Simulation summary

- ZnRu2La5 in Fmmm: r²SCAN lattice parameter along the a axis 11.26 Å, b-axis lattice constant 11.26 Å, length of lattice vector c 14.03 Å
- Ti2ZrHfTe6 in Pm: r²SCAN DOS near EF (about ±0.4 eV) 0.620 states/eV per atom, formation energy referenced to the P21/m phases of ZrTiTe3 and HfTiTe3 -0.116 meV atom⁻¹
- EuBrI in Pnma, Cl substituting for Br, 1 in 8: GGA-PBEsol substitution energy -0.40 eV
- AlB2-type ZrB2, substitutional rhodium on the zirconium site (Rh_Zr), sublattice concentration 1/8: r²SCAN DOS near EF (about ±0.4 eV) 0.219 states/eV per atom